Simulation summary

Task: estimate the r²SCAN result for LaSc5Al4 in P4/mmm, No. 123.
Answer: Re εr at 633 nm wavelength -5.0 and dielectric loss factor ε″ at 633 nm wavelength 28

Task: estimate the r²SCAN result for LaPtCuIn2 in P4/nmm, No. 129.
Answer: volume per atom 22 Å3/atom

Task: estimate the r²SCAN result for TaNbGe2As2 in P4mm, No. 99.
Answer: reflectivity at 450 nm 50 %, reflectivity at 550 nm 48 %, reflectivity at 633 nm 47 % and reflectivity at 650 nm 47 %

Q: What does r2SCAN+rVV10 give for BaYCuSe3 in Cmcm, No. 63?
A: The average Bader charge of Ba is 1.45 e, the average Bader charge of Y is 1.94 e, the average Bader charge of Cu is 0.29 e and the average Bader charge of Se is -1.23 e.